Computed values

Compound & Space group & Case & Theory & Remark & Result \\
\hline
HfSSe & P3m1 & - & PBE+D3(BJ) & without LO-TO splitting & top zone-centre optical mode 304 cm⁻¹ \\
AlB2-type MgB2 & P6/mmm & - & PBE+U & - & electronic DOS in a window of about ±0.2 eV centered on the Fermi energy 0.235 states/eV per atom; average Fermi velocity 8.340 10⁵ m/s \\
trigonal AgPtRu$_{2}$ & P3m1, No. 156 & under biaxial strain of +1.5% in the (0001) plane & DFT-r2SCAN & - & calculated electronic band gap 0.00 eV \\
ZrSi5N8 & I-4 & on the lattice of GeSi5N8 & PET-MAD-S 1.6 (machine-learned potential) & - & min. optical phonon freq. at Γ (imag. as negative) -57.72 cm⁻¹ \\
cubic Mg$_{7}$Ta & Fm-3m, No. 225 & - & DFT-PBE & - & bulk modulus B$_{0}$ 53 GPa \\
cubic CoPtW$_{6}$ & Pm-3, No. 200 & lattice fixed to that of W$_{6}$PtAl & revPBE & - & electronic DOS in a window of about ±0.2 eV centered on the Fermi energy 1.027 states/eV per atom; spin polarization P close to the Fermi level -14.61 %; highest spin moment of any atom 1.170 Bohr magnetons \\
monoclinic O$_{6}$Si$_{2}$Sn & C2, No. 5 & - & PBE0 & - & calculated electronic band gap 5.80 eV \\
orthorhombic GeO$_{6}$Pb$_{2}$Zr & Pmm2, No. 25 & - & PBE+D3(BJ) & - & average volume per atom 13.8 Å³/atom \\